In₃Mg₃NiRh₂(101̄0) surface (space group #189) (19.6 Å slab) was studied in HSE06, where its work function equals 4.11 eV.
Within HSE06, AlFe₆Ga₂(100) surface (space group #12) (5.9 Å slab) is found to have a theoretical band gap of 0.00 eV.
Within HSE03, the (100) surface of Zr3FeCu (space group C2/m) (7.8 Å film) is found to have a work function of 2.81 eV.
The (001) surface of Y2PbTe4 (space group C2/m) (13.6 Å film) was studied in PBEsol, where its electron affinity equals 4.96 eV.
Within BEEF-vdW, Pb substituting for Al (site 2 of 3) in Ti4MoAl3 (space group P4/mmm) (1 in 12) is found to have a density of states within about 0.4 eV of the Fermi level of 0.819 states/eV per atom.
MgNbPt₂(110) surface (space group #123) (4.0 Å slab) was studied in optB88-vdW, where its density of states within about 0.2 eV of the Fermi level equals 0.826 states/eV per atom.
A neutral As-on-Sb antisite (site 1 of 2) in In7PAs4Sb2 (space group P1) (28-atom cell, from the pure elements) was studied in LDA (remark: doubtful: it includes the strain energy of another functional's geometry), where its formation energy equals -0.10 eV.
IrSi₃Tb (space group #107) was studied in PBEsol, where its lattice constant a equals 4.148 Å, its lattice constant c equals 9.751 Å, its density equals 8.619 g/cm³, its mean distance to the nearest neighbour equals 2.473 Å and its shortest distance between two atoms equals 2.316 Å.
Within PBEsol, the (010) surface of BaSrCrO4 (space group P21/m) (14.4 Å film) is found to have an ionization potential of 3.00 eV.
AlC₄Nb₂Ti (space group #12) was studied in r²SCAN, where its volume equals 10.6 Å³ per atom.
A lead dopant on a gallium site (PbGa) (site 2 of 2) in ordered In₀.₅Ga₀.₅Se (space group #25) (substitution level 1/8) was studied in MACE-MPA-0+D3(BJ) (machine-learned potential), where its substitution energy equals 1.05 eV.
Within LDA, a scandium dopant on a tellurium site (ScTe) in β-GaTe (substitution level 1/16) (remark: doubtful: it includes the strain energy of another functional's geometry) is found to have a substitution energy of 1.40 eV.